Simulation summary

Th6Mn23-type Zr₆Fe₂₃, (110)-oriented surface
functional: r2SCAN meta-GGA
surface energy γ: 2.39 J m⁻²

cubic BeAlB (space group F-43m), (111)-oriented surface
functional: RPBE
energy of adsorption of OH (GGA-RPBE): -1.48 eV

orthorhombic Cs₂PdAs₂ (space group Cmcm)
functional: r2SCAN meta-GGA
total magnetic moment per atom: 0.00 Bohr magnetons per atom

monoclinic MoSb₂O₆ (space group C2/m), (001)-oriented surface
functional: band alignment in G0W0 (on r²SCAN's bands)
remark: the crystal distorts in a learned potential
G0W0 ionization potential: 7.48 eV
electron affinity χ of the lowest-energy surface from G_0W_0: 4.42 eV

monoclinic Pr₃Ni₄Ga₂ (space group C2/m)
functional: r2SCAN meta-GGA
crystal density: 7.68 g cm⁻³
E_hull (compound itself excluded from the hull): -4 meV atom⁻¹
total DOS at the Fermi energy: 0.71 per eV per atom

orthorhombic Ta₃Ru₃Pt₂ (space group Pmmm)
functional: r2SCAN meta-GGA
E_f: -0.53 eV atom⁻¹

orthorhombic Rb₂CrO₄ (space group Pnma), (102)-oriented surface, no spin
functional: r²SCAN+rVV10
surface energy γ: 0.38 J m⁻²

rhombohedral InNbO₃ (space group R-3), neutral O vacancy (V_O), O-rich
functional: r²SCAN+rVV10
defect formation energy: 5.54 eV